Task: estimate the r2SCAN+rVV10 result for Ag_2 supported on the 0.5 ML (2×1) phase of O chemisorbed in the threefold hollows of W(110) (lowest flat-lying form).
Answer: smallest Ag-Ag separation within the cluster 2.80 Å, minimum distance to surface W atoms 2.80 Å, cluster charge by Bader (QTAIM) partitioning -0.04 e, Hirshfeld-partitioned net spin moment on the supported cluster 0.0 μB and adhesion energy relative to the free cluster frozen in its supported geometry (positive = bound) 3.66 eV